According to r2SCAN, trirutile MgSb2O6 has an average phonon frequency of the Mg atoms of 342 cm-1, an average phonon frequency of the Sb atoms of 244 cm-1 and an average phonon frequency of the O atoms of 486 cm-1.
At the r2SCAN level, NZP-type SrZr4(PO4)6 shows an average phonon frequency of the Sr atoms of 98 cm-1, an average phonon frequency of the Zr atoms of 234 cm-1, an average phonon frequency of the P atoms of 654 cm-1 and an average phonon frequency of the O atoms of 500 cm-1.
At the r2SCAN level, 211 MAX phase Nb2AlC shows an average phonon frequency of the Nb atoms of 213 cm-1, an average phonon frequency of the Al atoms of 245 cm-1 and an average phonon frequency of the C atoms of 601 cm-1.
According to r2SCAN+U, MnPtAsO6 in C2/c has a phonon band center of 412 cm-1, a ΘD from the first moment of the phonon DOS of 790 K, a largest frequency gap in the phonon band structure of 24 cm-1, a zero-point energy of 76.6 meV atom⁻¹ and a specific heat cv at 298 K of 0.380 J/(g K).